Calculated properties

We ran r2SCAN+D4 on HfSiTe (P4/nmm) and found that its E_exf is 20.2 meV/Å². When MoNS (No. 166) (orbitals: Mo N S) is calculated with r2SCAN+rVV10, the E_exf is 25.9 meV/Å², the Mo s contribution to the monolayer valence band maximum is 0.00 %, the Mo d-orbital contribution to the VBM of an isolated layer is 57 %, the N s contribution to the monolayer valence band maximum is 0.00 %, the relative N-p weight at the valence band edge of the isolated layer is 22 % and the S s contribution to the monolayer valence band maximum is 0.00 %.